Simulation summary

- Tl2Al2P2SbAs (space group Pmm2), 1 + 1 superlattice: PET-OMat-S+D3(BJ) (machine-learned potential) enthalpy of formation 0.0 eV per atom
- WMoAsPBr2 (space group P3m1, #156), superlattice period 1 + 1: rev-vdW-DF2 enthalpy of formation -0.2 eV per atom
- GaInCr$_{8}$ (space group P4/n, no. 85), m/n superlattice, m = 2, n = 2: r²SCAN enthalpy of formation 0.4 eV per atom
- InCuAu$_{4}$ (space group Cmmm, no. 65): PET-OMat-S (machine-learned potential) enthalpy of formation -0.1 eV per atom